Relaxed structures from a DFT study of the aqueous cleavage of the Ti-N bond of Ti(OH)3-NHTi(OH)3 (a cluster model of the oxidised surface of a nitride of Ti) by HBr; 3 further explicit waters, its parts already together

They can include metastable forms and fragments. Learned potentials proposed many of the starting structures.

An intermediate (1 Br, 14 H, 1 N, 9 O and 2 Ti atoms, singlet), relaxed in B3LYP-D4 in a continuum of water:
27
pbc="F F F"
O -2.019 1.546 -2.581
Ti -0.796 1.215 -1.266
O -0.16 2.52 -0.138
O 0.72 0.963 -2.276
N -0.702 -0.656 -0.457
Ti -0.419 -0.963 1.712
O -1.234 -2.645 1.592
O 1.044 0.652 1.498
O -1.69 0.011 2.169
Br 0.819 -1.492 3.966
O -2.594 1.287 0.005
O 2.686 -0.003 -0.556
O 1.629 -2.22 0.726
H -1.749 1.534 -3.514
H -0.691 3.262 0.195
H 0.764 0.415 -3.077
H 0.005 -1.216 -0.94
H -0.68 -3.392 1.318
H 1.778 0.459 0.862
H -3.38 0.838 -0.346
H 0.632 1.471 1.138
H -2.397 0.864 0.888
H 2.153 -1.566 0.212
H 2.105 0.373 -1.258
H 3.583 0.319 -0.733
H 2.187 -2.447 1.487
H -1.595 -1.131 -0.626

An intermediate (1 Br, 14 H, 1 N, 9 O and 2 Ti atoms, singlet), relaxed in B3LYP-D4 in a continuum of water:
27
pbc="F F F"
O -1.993 -0.486 2.127
Ti -0.385 -0.199 1.26
O -1.48 1.435 0.369
O 0.58 -1.605 2.007
N -0.718 -1.305 -0.47
Ti 0.952 -1.191 -1.808
O 0.292 0.372 -2.642
O 0.649 -2.383 -2.9
O 1.814 -2.436 -0.187
Br 3.481 -0.633 -2.181
O 1.076 0.627 0.443
O 0.042 1.2 2.926
O -0.227 2.723 -1.548
H 1.458 -2.231 0.721
H -2.435 1.37 0.228
H 0.149 -2.285 2.549
H -1.53 -0.937 -0.974
H 2.78 -2.366 -0.127
H -1.087 1.981 -0.376
H -0.003 1.887 -2.048
H -0.05 0.302 -3.546
H 1.179 1.532 0.119
H -0.754 3.262 -2.156
H 0.591 1.974 2.717
H -0.714 1.531 3.436
H -2.717 0.133 2.3
H -0.949 -2.275 -0.238

The products' complex (1 Br, 14 H, 1 N, 9 O and 2 Ti atoms, singlet), relaxed in B3LYP-D4 in a continuum of water:
27
pbc="F F F"
O 1.328 2.127 -2.437
Ti 0.29 0.591 -2.139
O 0.407 -0.191 -3.586
O -1.022 -0.798 -1.198
N -1.573 1.67 -2.563
Ti 0.334 -1.18 2.348
O -1.26 -1.31 1.352
O 0.736 -2.399 3.659
O 1.186 0.451 2.251
Br -1.305 -0.053 4.263
O -0.103 1.666 0.091
O 1.828 -0.347 -1.019
O 1.342 -1.966 0.988
H 1.41 2.741 -1.69
H -2.07 -0.981 1.773
H 1.2 -2.89 0.723
H -2.345 1.029 -2.766
H -1.119 -0.964 -0.208
H 0.304 -2.345 4.526
H -1.019 1.595 0.4
H 1.268 1.061 3.001
H 0.43 1.294 0.831
H -1.474 2.285 -3.375
H 2.588 -0.685 -1.519
H 1.638 -1.007 -0.286
H -1.126 -1.654 -1.639
H -1.873 2.259 -1.781

The products' complex (1 Br, 14 H, 1 N, 9 O and 2 Ti atoms, singlet), relaxed in B3LYP-D4 in a continuum of water:
27
pbc="F F F"
O -0.741 -2.779 1.864
Ti -0.577 -0.916 1.858
O -0.82 1.117 1.062
O -1.267 -1.294 -0.47
N -2.738 -0.649 2.126
Ti 1.214 1.076 -2.14
O 0.848 2.206 -0.698
O 1.893 -0.58 -1.593
O 1.466 1.694 -3.846
Br 3.848 1.97 -1.779
O -0.531 0.528 -2.354
O -0.131 -0.517 3.393
O 1.342 -0.85 0.994
H -0.581 -3.271 2.683
H -0.163 1.517 0.422
H -0.934 -2.145 -0.793
H -3.236 -0.844 1.253
H 1.59 2.69 -0.301
H -1.029 -0.637 -1.169
H -1.029 0.526 -3.186
H 2.855 -0.707 -1.644
H -0.977 1.791 1.741
H 1.997 -0.28 1.425
H 2.294 2.13 -4.101
H -3.112 -1.286 2.834
H 1.51 -0.788 0.008
H -2.994 0.3 2.412

The reactants' complex (1 Br, 14 H, 1 N, 9 O and 2 Ti atoms, singlet), relaxed in B3LYP-D4 in a continuum of water:
27
pbc="F F F"
O 0.113 0.424 -3.221
Ti 0.362 0.646 -1.614
O 0.694 1.564 0.739
O 2.076 -0.107 -1.272
N -0.585 -1.099 -0.779
Ti -0.312 -1.693 1.185
O -1.87 -0.963 1.701
O 0.79 -0.723 2.35
O -0.541 -3.464 1.548
Br -2.441 2.248 1.784
O -1.528 1.634 -1.248
O 1.606 -2.178 0.261
O 1.137 2.662 -1.776
H -1.241 -3.793 2.136
H -0.146 1.907 1.111
H 2.609 -0.379 -2.036
H -0.276 -1.869 -1.384
H -2.124 -0.01 1.776
H 0.925 0.824 1.344
H -2.287 1.331 -1.773
H 0.375 -0.375 3.156
H -1.867 1.813 -0.333
H 0.683 3.272 -2.381
H 1.929 -1.416 -0.312
H 2.312 -2.364 0.901
H 1.198 3.115 -0.917
H -1.591 -1.006 -0.945
